compound; space group; theory; smallest same-spin direct gap from G0W0 on top of r²SCAN [eV]; exchange splitting of the conduction band minimum from G0W0 on top of r2SCAN [eV]; r2SCAN+G0W0 band gap [eV]; exchange splitting of the valence band maximum from G₀W₀ on top of r²SCAN [eV]; expt.
ZnNi₄O₅; C2/m, no. 12; G0W0@r2SCAN; 3.44; 0.00; 3.35; 0.00; -
cubic Rb₂KFeF₆; -; G0W0@r2SCAN; 8.49; 1.65; 6.70; 2.03; -
Ca₂MnWO₆; R3, no. 146; G0W0@r2SCAN; 3.08; 0.00; 3.01; 0.00; -
BaNi₂(AsO₄)₂; R3̄, no. 148; G0W0@r2SCAN; 4.74; 0.00; 4.61; 0.00; -
CrO(OH); Pmn2₁, no. 31; G0W0@r2SCAN; 3.99; 0.00; 3.81; 0.00; CrO(OH) (phase not stated): optical gap 3.0 eV (n-type inner layer of passive film on Cr, pH 8.5 buffer, photocurrent spectroscopy)